Compound; Case; Functional; Remark; Result
bare Ru(0001); "reaction [C2H5O]* + RuCp2 → C5H5* + [C2H5O]Ru(C5H5) (RuCp2 = bis(cyclopentadienyl)ruthenium) at a full inhibitor layer of ethanol (bound by EtOH → C2H5O* + ½ H2; 5.7 per nm²), 1.57 nm² cell"; r²SCAN+rVV10; not checked against measurements; net reaction energy with reactants and products at infinite separation 1.63 eV
HN(CH3)2* → N(CH3)2* + H* on C49 TiSi2(021) (Si-terminated, a < c < b setting); -; rev-vdW-DF2; not checked against measurements; reaction energy relative to isolated adsorbed species, without coadsorbate interactions -0.52 eV
reaction CO* → C* + O* on N-terminated ε-TaN(10-11); -; RPBE//rev-vdW-DF2; not checked against measurements; reaction energy relative to isolated adsorbed species, without coadsorbate interactions -1.41 eV
amorphous Al2O3 surface bearing 7.2 OH groups per nm²; "reaction O-H* + Mo(NtBu)2(NMe2)2 → O-Mo(NtBu)2(NMe2)* + HNMe2 (Mo(NtBu)2(NMe2)2 = bis(tert-butylimido)bis(dimethylamido)molybdenum) at a full inhibitor layer of acetylacetone (enol) (bound by Hacac + OH* → C5H7O2* + H2O; 3.6 per nm²), less one molecule per cell,, surface cell area 1.11 nm²"; ωB97M-V//r²SCAN+rVV10; "not checked against measurements; one patch of a glass that a learned potential made; the slab has a lower form"; "energy of the adsorbed products relative to the separated reactants 0.19 eV; net reaction energy with reactants and products at infinite separation 0.28 eV"
the reaction Mo(HN(CH3)2)(N(CH3)2)(NH)* → Mo(N(CH3)2)(NH)* + HN(CH3)2* on Mo/N-terminated β-Mo2N(001); -; optB88-vdW//rev-vdW-DF2; this method puts whole depositions too far uphill; reaction energy relative to isolated adsorbed species, without coadsorbate interactions -0.30 eV
conversion of the ring species cyclo[C(CH2CH3)(SiI2)CHCHCHCH]* to cyclo[C(CH2CH3)(SiI)CHCHCHCH]* with release of I* onto Ni/Si-terminated NiSi(111); -; optB88-vdW//rev-vdW-DF2; not checked against measurements; reaction energy relative to isolated adsorbed species, without coadsorbate interactions -0.41 eV
amorphous HfO2 with 6.7 OH per nm²; reaction O-H* + Ru(tmm)(CO)3 → O-Ru(CO)3(tmm·H)* (Ru(tmm)(CO)3 = tricarbonyl(trimethylenemethane)ruthenium), 1.19 nm² cell; ωB97M-V//r²SCAN+rVV10; "not checked against measurements; one patch of a glass that a learned potential made"; energy of the adsorbed products relative to the separated reactants -0.68 eV
pristine W(110); "reaction [C4H7O]* + Hf(MeCp)2Me(OMe) → Me* + [C4H7O]Hf(MeCp)2(OMe)* (Hf(MeCp)2Me(OMe) = methoxo(methyl)bis(methylcyclopentadienyl)hafnium) at a full inhibitor layer of butanal (bound by butanal → C4H7O* + ½ H2; 4.0 per nm²), surface cell area 1.48 nm²"; r²SCAN+rVV10; "not checked against measurements; a product has no bond to the surface, and might desorb"; energy of the adsorbed products relative to the separated reactants -0.57 eV
CH3CH(CH3)NCCHNC(CH)CH3* → CH3CH(CH3)NCCHNC(C)CH3* + H* on Al/Co-terminated CoAl(110); -; r²SCAN+rVV10//rev-vdW-DF2; "not checked against measurements; the program warned about an electronic state; the slab's lower magnetic state isn't used"; reaction energy relative to isolated adsorbed species, without coadsorbate interactions -0.08 eV
HCOOH(a) → HCO(a) + OH(a) on the rhodium (111) surface; -; optB88-vdW//rev-vdW-DF2; not checked against measurements; reaction energy relative to isolated adsorbed species, without coadsorbate interactions 0.00 eV
decomposition of surface-bound SiI2 to SiI* and I* on Ru/Si-terminated CsCl-type RuSi (110); -; rev-vdW-DF2; not checked against measurements; reaction energy relative to isolated adsorbed species, without coadsorbate interactions -0.39 eV
the reaction Nb(N(CH3)2)* → Nb(CH3NCH2)* + H* on Si-terminated NbSi2(10-12); -; optB88-vdW//rev-vdW-DF2; this method puts whole depositions too far uphill; reaction energy relative to isolated adsorbed species, without coadsorbate interactions 0.19 eV
uncovered (0001) surface of beta-phase Si3N4; "etch step *Si + *NH2 + HF(g) → *Si-F + NH3(g) (HF turning NH2 into NH3; once the site has reacted with 2 HF), cell area 1.50 nm²"; r²SCAN+rVV10; "not checked against measurements; other bonds change too; the surface is metastable, as it has a lower form"; reaction energy ΔEr (free reactants → free products) -0.39 eV
surface reaction CO(ads) → C(ads) + O(ads) on Mo(110) with 10.7 preadsorbed O atoms per nm²; supercell area of 1.12 nm²; r²SCAN+rVV10//rev-vdW-DF2; "not checked against measurements; the layer has a lower arrangement that the search missed"; reaction energy relative to isolated adsorbed species, without coadsorbate interactions -1.64 eV
methylated amorphous SiO2 (a model of SiOCH), with 2.8 Si-CH3 and 1.4 OH per nm²; reaction O-H* + HfCp2Me2 → O-Hf(C5H5)Me2* + CpH (HfCp2Me2 = bis(cyclopentadienyl)dimethylhafnium), 1.45 nm² cell; HSE06-D3(BJ)//r²SCAN+rVV10; "not checked against measurements; one patch of a glass that a learned potential made; the slab may have a lower form"; "energy of the adsorbed products relative to the separated reactants -1.02 eV; net reaction energy with reactants and products at infinite separation -0.50 eV; byproduct desorption energy, E_des 0.52 eV"
the reaction cyclo[CH2CHCHCHCHCH]* → C6H6* + H* on Ir(111); -; r²SCAN+rVV10//rev-vdW-DF2; not checked against measurements; reaction energy relative to isolated adsorbed species, without coadsorbate interactions -0.54 eV
dissociation of adsorbed AlCl3 into AlCl2* and Cl* on Al-terminated θ-CuAl2(001); -; r²SCAN+rVV10//rev-vdW-DF2; this method puts whole depositions too far uphill; reaction energy relative to isolated adsorbed species, without coadsorbate interactions 0.07 eV
elementary step CH3C(N)(O)N* + * → CH3C(O)N* + N* on Cu(111); -; optB88-vdW//rev-vdW-DF2; not checked against measurements; reaction energy relative to isolated adsorbed species, without coadsorbate interactions -1.19 eV
the reaction SiH* → H* + Si* on Si-terminated CoSi2(111); -; RPBE//rev-vdW-DF2; not checked against measurements; reaction energy relative to isolated adsorbed species, without coadsorbate interactions 0.15 eV
HCO* → CH* + O* on Al/Ir-terminated IrAl(110); -; RPBE//rev-vdW-DF2; not checked against measurements; reaction energy relative to isolated adsorbed species, without coadsorbate interactions 0.22 eV
amorphous Ta2O5 surface bearing 4.7 OH groups per nm²; "reaction O-[C3H9Si]* + HfCl4 → O-HfCl3* + [C3H9Si]Cl at a full inhibitor layer of (dimethylamino)trimethylsilane (bound by SiMe3(NMe2) + H* → SiC3H9* + C2H7N; 3.9 per nm²), surface cell area 1.27 nm²"; ωB97M-V//r²SCAN+rVV10; "not checked against measurements; one patch of a glass that a learned potential made; the slab has a lower form"; "energy of the adsorbed products relative to the separated reactants 0.49 eV; net reaction energy with reactants and products at infinite separation 0.13 eV"
clean AlN(0001)-(2×2) with Al adatoms; "reaction GeH4(g) → GeH3* + H* (dissociative adsorption; GeH3 goes to the Al rest atom and H to the Al adatom) at an adatom and the nearest rest atom (bare Al and bare Al), 1.00 nm² supercell"; RPBE//r²SCAN+rVV10; "not checked against measurements; one fragment hasn't reached its own site; other bonds change too; the product isn't quite the equation's"; ΔE_rxn from the separated reactants to the product -1.07 eV
Ge(110), with one H on each top Ge atom; etch step (*Ge)(*GeH)2GeH + HCl(g) → (*Ge)(*GeH)2GeCl + H2(g) (HCl replacing H), 1.36 nm² cell; HSE06-D3(BJ)//r²SCAN+rVV10 with a CCSD(T) cluster correction; "not checked against measurements; a state may be no true minimum"; "relative energy of the adsorbed product state (separated reactants = 0) -0.68 eV; energy required to desorb the volatile reaction product 0.03 eV"
pristine TiN(100); "reaction [C2H3O2]* + Mo(C6H6)2 → [C2H3O2]Mo(C6H6)* + C6H6 at a full inhibitor layer of acetic acid (bound by AcOH → C2H3O2* + ½ H2; 5.6 per nm²), surface cell area 1.78 nm²"; optB88-vdW//r²SCAN+rVV10; "not checked against measurements; a structure isn't fully relaxed"; "energy of the adsorbed products relative to the separated reactants 1.29 eV; net reaction energy with reactants and products at infinite separation 1.88 eV"